First-principles data

1. LaIrZn, (11-20) film, roughly 11 angstroms thick: GGA-PBEsol lattice constant a 3.952 Å, lattice parameter b 7.472 Å, mean nearest-neighbor separation 2.634 Å, thickness d from the bottommost to the topmost atom 8.895 Å